First-principles data

rocksalt ZrC (space group Fm-3m); SevenNet-l3i5 (machine-learned potential); Hill-averaged shear modulus G$_H$: 149.8 GPa; isotropic Young's modulus in the Voigt–Reuss–Hill (VRH) scheme: 367.5 GPa; single-crystal elastic constant C11: 457.8 GPa; single-crystal elastic constant C12: 106.8 GPa; single-crystal elastic constant C44: 134.8 GPa [observed: shear modulus 170 GPa (single crystal), Young's modulus 400 GPa (ceramic, typical value), C11 472 GPa (single crystal, 298 K, carbon-deficient, ZrC0.89 to ZrC0.94), C12 98.7 GPa (rock salt, single crystal), C44 159.3 GPa (cubic, single crystal, 298 K)]
HfZrNbN3 (space group P21/m); MACE-MPA-0 (machine-learned potential); Hill-averaged shear modulus G$_H$: 112.6 GPa; isotropic Young's modulus in the Voigt–Reuss–Hill (VRH) scheme: 295.9 GPa; Poisson's ratio (Voigt–Reuss–Hill average): 0.315; polycrystalline longitudinal elastic wave velocity v$_l$: 6.606 km/s; polycrystalline shear wave velocity: 3.436 km/s; elastic Debye temperature θ$_D$: 503.6 K
ordered Al$_{0.75}$Ga$_{0.25}$N (space group P-43m); r²SCAN; Hill-averaged shear modulus G$_H$: 124.2 GPa; isotropic Young's modulus in the Voigt–Reuss–Hill (VRH) scheme: 310.4 GPa; ΔH$_{mix}$ relative to GaN (F-43m) and AlN (F-43m): 0.279 meV per atom; Poisson's ratio (Voigt–Reuss–Hill average): 0.249; Vickers hardness (empirical model): 18.76 GPa; polycrystalline longitudinal elastic wave velocity v$_l$: 9.611 km/s
ordered Hf$_{0.25}$Zr$_{0.75}$N (space group P-3m1); PET-OMAD-S (machine-learned potential); Hill-averaged shear modulus G$_H$: 147.2 GPa; isotropic Young's modulus in the Voigt–Reuss–Hill (VRH) scheme: 364.0 GPa; single-crystal elastic constant C11: 433.1 GPa; single-crystal elastic constant C12: 146.0 GPa; single-crystal elastic constant C13: 115.3 GPa; single-crystal elastic constant C33: 453.2 GPa
Al$_2$GaNb$_3$N$_8$ (space group Pm); SevenNet-l3i5 (machine-learned potential); Hill-averaged shear modulus G$_H$: 31.78 GPa; isotropic Young's modulus in the Voigt–Reuss–Hill (VRH) scheme: 88.46 GPa; highest zone-center phonon frequency of the computed cell: 895.4 1/cm; ΔH$_{mix}$ relative to Ga$_3$Nb$_3$N$_8$ (P-6) and Al$_3$Nb$_3$N$_8$ (P-6): 0.816 meV per atom; Poisson's ratio (Voigt–Reuss–Hill average): 0.392; polycrystalline longitudinal elastic wave velocity v$_l$: 6.535 km/s
AlGa$_3$PAs$_2$Sb (space group Cm); GFN1-xTB (tight binding); Hill-averaged shear modulus G$_H$: 28.49 GPa; isotropic Young's modulus in the Voigt–Reuss–Hill (VRH) scheme: 73.95 GPa; highest zone-center phonon frequency of the computed cell: 347.4 1/cm; ΔH$_{mix}$ relative to Ga$_4$PAs$_2$Sb (Cm) and Al$_4$PAs$_2$Sb (Cm): -21.98 meV per atom
WAu$_7$ (space group Im-3m); EAM (force field); Hill-averaged shear modulus G$_H$: 24.64 GPa; isotropic Young's modulus in the Voigt–Reuss–Hill (VRH) scheme: 70.56 GPa; single-crystal elastic constant C11: 178.4 GPa; single-crystal elastic constant C12: 169.0 GPa; single-crystal elastic constant C44: 61.49 GPa; highest zone-center phonon frequency of the computed cell: 134.9 1/cm
Al2 As2 Ga1 In1 Sb2 (space group Fmm2, orthorhombic); PET-OMAD-S (machine-learned potential); Hill-averaged shear modulus G$_H$: 27.90 GPa; isotropic Young's modulus in the Voigt–Reuss–Hill (VRH) scheme: 71.45 GPa; highest zone-center phonon frequency of the computed cell: 327.4 1/cm; ΔH$_{mix}$ relative to GaAlAsSb (Pmm2) and InAlAsSb (Pmm2): -0.944 meV per atom
Zn$_4$Te$_2$SeS (space group P-42m); MACE-MPA-0 (machine-learned potential); Hill-averaged shear modulus G$_H$: 22.54 GPa; isotropic Young's modulus in the Voigt–Reuss–Hill (VRH) scheme: 58.97 GPa; highest zone-center phonon frequency of the computed cell: 242.6 1/cm; ΔH$_{mix}$ relative to Zn$_4$Te$_3$Se (P-43m) and Zn$_4$SeS$_3$ (P-43m): 33.12 meV per atom; Poisson's ratio (Voigt–Reuss–Hill average): 0.308; polycrystalline longitudinal elastic wave velocity v$_l$: 4.011 km/s
B2 CoAl (space group Pm-3m); GGA-PBE; Hill-averaged shear modulus G$_H$: 114.6 GPa; isotropic Young's modulus in the Voigt–Reuss–Hill (VRH) scheme: 283.5 GPa; single-crystal elastic constant C11: 291.8 GPa; single-crystal elastic constant C12: 123.6 GPa; single-crystal elastic constant C44: 140.9 GPa [observed: Young's modulus 300 GPa (B2, 250 K)]
HfZrTiN$_3$ (space group Imm2); PET-MAD-S 1.6 (machine-learned potential); Hill-averaged shear modulus G$_H$: 136.3 GPa; isotropic Young's modulus in the Voigt–Reuss–Hill (VRH) scheme: 340.1 GPa
Cs$_2$Y$_2$Hg$_2$SeS$_5$ (space group Amm2); MACE-MPA-0 (machine-learned potential); Hill-averaged shear modulus G$_H$: 14.43 GPa; isotropic Young's modulus in the Voigt–Reuss–Hill (VRH) scheme: 36.60 GPa; highest zone-center phonon frequency of the computed cell: 308.6 1/cm; ΔH$_{mix}$ relative to CsYHgSe$_3$ (Cmcm) and CsYHgS$_3$ (Cmcm): 0.266 meV per atom; Poisson's ratio (Voigt–Reuss–Hill average): 0.268; polycrystalline longitudinal elastic wave velocity v$_l$: 3.053 km/s